First-principles data

formula, space group, case, functional, remark, result
TaPd6Cu5, -, "(010) thin film, approximately 12 Å in thickness, {110}-oriented in the parent tetragonal frame, nickel in place of the outermost copper", HSE, -, DOS near EF (about ±0.2 eV) 0.243 states/eV per atom; spin polarisation near the Fermi level -3.09 %; highest spin magnetic moment among all atomic sites 1.043 Bohr magnetons
TiIrGe, P-6m2, "(11-20) face, thickness t = 6.4 Å", optB88-vdW, -, DOS near EF (about ±0.2 eV) 0.837 states/eV per atom
Sr6Pt2Au, P-31m, "(11-20) face, thickness t = 11.1 Å", HSE, doubtful, DOS near EF (about ±0.2 eV) 0.446 states/eV per atom
In5P4As, R-3m, "(11-20) face, thickness t = 5.8 Å", r²SCAN, -, DOS near EF (about ±0.2 eV) 0.607 states/eV per atom